Compound	Method	Remark	TS Al···C distance (bond cleavage) [Å]	C-Ni bond length in the transition state (forming bond) [Å]	q_Bader(ads) at the TS [e]	Zero-point energy correction to the forward activation energy [eV]
Al(CH3)3Cl* + NiCl* → Al(CH3)2Cl* + Ni(CH3)Cl* on NiAl(100) (Al termination)	rev-vdW-DF2	the saddle has no imaginary mode on a rigid slab; close to its periodic image, so may depend on the cell's size	3.61	3.19	-3.16	-0.04